Computed values

At the revPBE level, rhombohedral ordered Sc₀.₅In₀.₅N (R3̄m, No. 166) shows a calculated band gap of 1.91 eV.
According to PBE, tetragonal BiLiS₂ (P4/mmm, No. 123) (ε_biax = +2.25% in the (001) plane) has an a of 4.096 Å, a lattice parameter c of 5.419 Å, a crystal density of 5.116 g/cm³, an average nearest-neighbor distance ⟨d_NN⟩ of 2.710 Å, a d_min(S–first shell) of 2.710 Å and a longest S bond length in the first coordination shell of 2.896 Å.
According to WC, Ti3Ta3Al2C4 (P3m1) has an electronic density of states near the Fermi level (within about 0.4 eV) of 0.359 states/eV per atom.
According to PBEsol, orthorhombic PdPbS₂ (Imma, No. 74) (P = 4 GPa) has a calculated band gap of 0.00 eV.
At the PBE level, trigonal Ge₇C (P3m1, No. 156) shows a formation energy per atom of 0.35 eV/atom.
According to PBEsol, monoclinic ordered Rb₀.₄K₀.₆Cl (C2/m, No. 12) (ε_biax = -1.2% in the (010) plane) has an a of 15.90 Å, a unit cell dimension b of 5.395 Å, a lattice parameter c of 6.507 Å, a crystal density of 2.879 g/cm³, an average nearest-neighbor distance ⟨d_NN⟩ of 3.204 Å and a d_min(Rb–first shell) of 3.239 Å.
According to LDA, trigonal ordered Zr₀.₅Ti₀.₅S₂ (P3̄m1, No. 164) has a V/N of 19.2 Å³/atom.
According to LDA, hexagonal Ir₃NdB₂ (P6/mmm, No. 191) (ε_[112̄0] = -1.2%, uniaxial) has an electronic density of states near the Fermi level (within about 0.2 eV) of 1.949 states/eV per atom, a DOS spin polarization near E_F of 90.14 % and a largest atomic spin magnetic moment of 3.243 μB.
According to PET-MAD-S 1.6 (machine-learned potential), hexagonal Ru₂Sc₃ (P6₃/m, No. 176) has a lowest optical phonon frequency at Γ (imaginary shown as negative) of 20.71 cm⁻¹.
According to GFN1-xTB (tight binding), trigonal ordered WS₁.₇₅Se₀.₂₅ (P3m1, No. 156) (ε_biax = +0.5% in the (0001) plane) has a V/N of 17.4 Å³/atom.
According to MS2, monoclinic LaTaO4 (P21/c) has a harmonic mean of the directional hole effective masses of 2.002 m0.
At the r2SCAN level, hexagonal zirconium(III) nitride (ZrN) (P6₃/mmc, No. 194) (ε_biax = -1.6% in the (0001) plane) shows an electronic density of states near the Fermi level (within about 0.2 eV) of 0.277 states/eV per atom, a strain energy of 12.35 meV per atom and a mean in-plane stress (negative in compression) of -9.970 GPa.
At the r2SCAN level, tetragonal ordered Ba₀.₅Sr₀.₅ZrO₃ (P4/mmm, No. 123) (ε_[001] = +2.4%, uniaxial) shows a V/N of 14.8 Å³/atom.
At the PET-OMat-S (machine-learned potential) level, orthorhombic ZrHfN (Cmmm, No. 65) (ε_[010] = -2%, uniaxial) shows a V/N of 15.7 Å³/atom.
At the r2SCAN level, Sc3Al2N5 (C2/m) (+1.5% biaxial strain in the (100) plane) shows a calculated band gap of 0.90 eV.
At the r2SCAN level, monoclinic ordered Ge₀.₃₇₅Si₀.₆₂₅ (Pm, No. 6) shows an a of 5.518 Å, a unit cell dimension b of 3.903 Å, a lattice parameter c of 7.801 Å, a crystal density of 3.541 g/cm³, an average nearest-neighbor distance ⟨d_NN⟩ of 2.367 Å and a lattice parameter β (conventional cell) of 90.02 degrees.
At the PBEsol level, orthorhombic caesium peroxide (CsO) (Immm, No. 71) (ε_[001] = +3%, uniaxial) shows a harmonic mean of the directional hole effective masses of 1.534 m0, a strain energy of 2.822 meV per atom and a uniaxial stress (+ tensile, − compressive) of 1.243 GPa.
According to PBE+D3, tetragonal ordered MgSn₀.₅Si₀.₅N₂ (I4̄, No. 82) has a calculated lowest direct bandgap of 2.615 eV.
At the PBE level, tetragonal Hf₃GeO₈ (P4̄m2, No. 115) shows a formation energy per atom of -2.82 eV/atom.
According to PBEsol, Ga3AlN4 (P-43m) has an a of 4.466 Å, a crystal density of 5.446 g/cm³ and an average nearest-neighbor distance ⟨d_NN⟩ of 1.915 Å.
At the rev-vdW-DF2 level, 1T-stannic selenide (ε_[11̄00] = -1%, uniaxial) shows a strain energy of 0.693 meV per atom and a uniaxial stress (+ tensile, − compressive) of -0.827 GPa.
According to PBE, InAlN2 (P3m1) (on the lattice of GaAlN2) has a calculated lowest direct bandgap of 0.845 eV. When Al0.5In0.5N (alloy, wurtzite, P63mc) is measured, the optical gap is 2.56 eV (film, sputtered on sapphire, degenerate n-type 10^20-10^21 cm-3, Burstein-Moss shifted).
At the LDA level, hexagonal ordered Sn₀.₅Ge₀.₅ (P6₃/mmc, No. 194) shows an electronic density of states near the Fermi level (within about 0.2 eV) of 0.526 states/eV per atom.
At the r2SCAN+SOC level, HfWVC3 (P3m1) shows an electronic density of states near the Fermi level (within about 0.4 eV) of 0.428 states/eV per atom.